DFT results

non-crystalline Ga-Zn oxide of metal composition Ga:Zn = 1:2, O atom (neighbours Ga at 1.83 Å (which has 4 O), Ga at 1.89 Å (4 O), Zn at 1.93 Å (4 O)), defect-free, quenched sample 3 by r²SCAN (remark: not checked against measurements; a learned potential made the glass) -> initial-state O 1s binding-energy shift (relative to its element's mean in the defect-free film) -0.20 eV
non-crystalline In-Ga oxide of metal composition In:Ga = 1:5, O atom (bonded to 3 Ga; 2.88 Å from the defect) at an O vacancy holding one H (charge -1; as H on metal; the missing O was bonded to 3 Ga; nearest metals Ga at 1.4 Å, Ga at 1.9 Å, Ga at 2.0 Å, Ga at 3.2 Å and Ga at 3.5 Å) by r²SCAN (remark: not checked against measurements; a learned potential made the glass; metals trap two of the electrons, and in HSE06 such forms are almost never as stable as charge +1; without the cell's charged background, about 0.2 eV higher per unit of positive charge; with the core hole its sign may differ) -> initial-state O 1s binding-energy shift (relative to its element's mean in the defect-free film) 0.18 eV, initial-state O 1s binding-energy shift (relative to the same atom without the defect) 0.10 eV
non-crystalline In-Ga oxide of metal composition In:Ga = 1:2, O atom (bonded to 4 Ga; 3.87 Å from the defect) at an O vacancy (charge +2; the missing O was bonded to 3 Ga; nearest metals Ga at 1.9 Å, Ga at 2.2 Å, Ga at 2.6 Å, In at 2.8 Å and Ga at 3.1 Å) by r²SCAN (remark: not checked against measurements; a learned potential made the glass; includes a lasting rearrangement of the glass; without the cell's charged background, about 0.2 eV higher per unit of positive charge; with the core hole its sign may differ) -> initial-state O 1s binding-energy shift (relative to its element's mean in the defect-free film) 0.58 eV, initial-state O 1s binding-energy shift (relative to the same atom without the defect) 0.13 eV
amorphous 2:1:1 indium-gallium-zinc oxide, O atom (bonded to 3 In; 3.89 Å from the defect) at an O vacancy with one H 3.1 Å away (charge -1; as H on metal; the missing O was bonded to 1 Ga and 2 Zn; the metals nearest to the vacant site are Zn at 1.6 Å, Ga at 1.6 Å, Zn at 2.2 Å, Zn at 2.6 Å and In at 3.3 Å) by r²SCAN (remark: not checked against measurements; a learned potential made the glass; the structure isn't a minimum in HSE06; it may ionize in a larger cell; metals trap two of the electrons, and in HSE06 such forms are almost never as stable as charge +1; without the cell's charged background, about 0.2 eV higher per unit of positive charge; with the core hole its sign may differ) -> initial-state O 1s binding-energy shift (relative to its element's mean in the defect-free film) -0.54 eV, initial-state O 1s binding-energy shift (relative to the same atom without the defect) -0.02 eV
glassy Ga2O3, O atom (bonded to 3 Ga; 2.57 Å from the defect) at interstitial H (charge +1; as a hydroxyl; nearest metals Ga at 2.5 Å, Ga at 2.5 Å, Ga at 2.6 Å, Ga at 2.8 Å and Ga at 2.8 Å) by r²SCAN (remark: not checked against measurements; a learned potential made the glass; without the cell's charged background, about 0.2 eV higher per unit of positive charge; with the core hole its sign may differ) -> initial-state O 1s binding-energy shift (relative to its element's mean in the defect-free film) 0.17 eV, initial-state O 1s binding-energy shift (relative to the same atom without the defect) 0.08 eV
amorphous 2:1:3 indium-gallium-zinc oxide, O atom (bonded to 3 In and 1 Zn; 2.85 Å from the defect) at an O vacancy holding one H (charge +1; as H on metal; the missing O was bonded to 2 In and 2 Zn; nearest metals Zn at 1.8 Å, In at 2.0 Å, In at 2.5 Å, Zn at 2.7 Å and In at 3.5 Å) by r²SCAN (remark: not checked against measurements; a learned potential made the glass; without the cell's charged background, about 0.2 eV higher per unit of positive charge; with the core hole its sign may differ) -> initial-state O 1s binding-energy shift (relative to its element's mean in the defect-free film) 0.76 eV, initial-state O 1s binding-energy shift (relative to the same atom without the defect) -0.01 eV
amorphous Ga-Zn oxide (Ga:Zn = 1:1), O atom (bonded to 2 Ga and 1 Zn; 3.03 Å from the defect) at interstitial H (charge -1; as H on metal; nearest metals Ga at 1.6 Å, Zn at 2.1 Å, Ga at 2.9 Å, Zn at 3.0 Å and Zn at 3.3 Å) by r²SCAN (remark: not checked against measurements; a learned potential made the glass; usually not the lowest form at this charge; without the cell's charged background, about 0.2 eV higher per unit of positive charge; with the core hole its sign may differ) -> initial-state O 1s binding-energy shift (relative to its element's mean in the defect-free film) -0.50 eV, initial-state O 1s binding-energy shift (relative to the same atom without the defect) -0.07 eV
amorphous 2:3:1 indium-gallium-zinc oxide, O atom (bonded to 3 In and 1 Ga; 2.48 Å from the defect) at interstitial H (charge -1; as H on metal; nearest metals Ga at 1.7 Å, In at 2.2 Å, Ga at 2.8 Å, Zn at 2.9 Å and In at 3.0 Å) by r²SCAN (remark: not checked against measurements; a learned potential made the glass; usually not the lowest form at this charge; includes a lasting rearrangement of the glass; without the cell's charged background, about 0.2 eV higher per unit of positive charge; with the core hole its sign may differ) -> initial-state O 1s binding-energy shift (relative to its element's mean in the defect-free film) -0.07 eV, initial-state O 1s binding-energy shift (relative to the same atom without the defect) 0.18 eV
non-crystalline In-Ga oxide of metal composition In:Ga = 2:1, O atom (bonded to 3 In and 1 Ga; 3.43 Å from the defect) at an O vacancy holding one H (charge -1; as H on metal; the missing O was bonded to 2 In and 2 Ga; nearest metals In at 1.6 Å, In at 2.0 Å, Ga at 2.2 Å, Ga at 3.0 Å and Ga at 3.3 Å) by r²SCAN (remark: not checked against measurements; a learned potential made the glass; it may ionize in a larger cell; metals trap two of the electrons, and in HSE06 such forms are almost never as stable as charge +1; includes a lasting rearrangement of the glass; without the cell's charged background, about 0.2 eV higher per unit of positive charge; with the core hole its sign may differ) -> initial-state O 1s binding-energy shift (relative to its element's mean in the defect-free film) 0.07 eV, initial-state O 1s binding-energy shift (relative to the same atom without the defect) 0.13 eV
non-crystalline In-Zn oxide of metal composition In:Zn = 1:5, O atom (bonded to 1 In and 3 Zn; 3.98 Å from the defect) at an O vacancy holding one H (charge +1; as H on metal; the missing O was bonded to 2 In and 1 Zn; nearest metals Zn at 2.0 Å, In at 2.1 Å, In at 2.5 Å, Zn at 2.8 Å and Zn at 3.2 Å) by r²SCAN (remark: not checked against measurements; a learned potential made the glass; without the cell's charged background, about 0.2 eV higher per unit of positive charge; with the core hole its sign may differ) -> initial-state O 1s binding-energy shift (relative to its element's mean in the defect-free film) 0.36 eV, initial-state O 1s binding-energy shift (relative to the same atom without the defect) 0.07 eV
amorphous 1:2:1 indium-gallium-zinc oxide, O atom (neighbours Ga at 1.82 Å (which has 4 O), Ga at 1.87 Å (4 O), In at 2.24 Å (6 O); 2.72 Å from the defect) at an O vacancy holding one H (charge +1; as H on metal; the missing O was bonded to 2 Ga and 1 Zn; nearest metals Ga at 1.6 Å, Zn at 2.6 Å, Ga at 2.7 Å, Ga at 2.9 Å and Ga at 3.1 Å) by r²SCAN (remark: not checked against measurements; a learned potential made the glass; without the cell's charged background, about 0.2 eV higher per unit of positive charge; with the core hole its sign may differ) -> initial-state O 1s binding-energy shift (relative to its element's mean in the defect-free film) 0.49 eV, initial-state O 1s binding-energy shift (relative to the same atom without the defect) 0.51 eV
non-crystalline In-Zn oxide of metal composition In:Zn = 2:1, O atom (bonded to 4 In; 3.16 Å from the defect) at an O vacancy holding two H (charge 0; as two H on metals; the missing O was bonded to 4 In; nearest metals In at 1.9 Å, In at 2.1 Å, In at 2.4 Å, In at 2.6 Å and In at 3.4 Å) by r²SCAN (remark: not checked against measurements; a learned potential made the glass; with the core hole its sign may differ) -> initial-state O 1s binding-energy shift (relative to its element's mean in the defect-free film) -0.10 eV, initial-state O 1s binding-energy shift (relative to the same atom without the defect) -0.02 eV